Computed values

When Ba<sub>6</sub>ZrSe<sub>5</sub>S<sub>3</sub> (space group Fmm2, #42) is calculated with GGA-PBEsol, the longitudinal sound speed in the polycrystalline material is 3.926 km/s, the v<sub>t</sub> (polycrystal) is 2.231 km/s and the elastic Debye temperature θ<sub>D</sub> is 227.6 K.

When MgIrZn (space group Amm2) is calculated with GGA-PBEsol, the longitudinal sound speed in the polycrystalline material is 4.615 km/s, the v<sub>t</sub> (polycrystal) is 2.467 km/s and the elastic Debye temperature θ<sub>D</sub> is 336.6 K.

When HfCuNiAl (space group F-43m, #216) is calculated with SevenNet-l3i5 (machine-learned potential), the longitudinal sound speed in the polycrystalline material is 3.858 km/s, the v<sub>t</sub> (polycrystal) is 1.341 km/s and the elastic Debye temperature θ<sub>D</sub> is 186.6 K.

When NbOsP (space group F-43m) is calculated with GGA-PBEsol, the longitudinal sound speed in the polycrystalline material is 5.627 km/s, the v<sub>t</sub> (polycrystal) is 2.684 km/s and the elastic Debye temperature θ<sub>D</sub> is 352.1 K.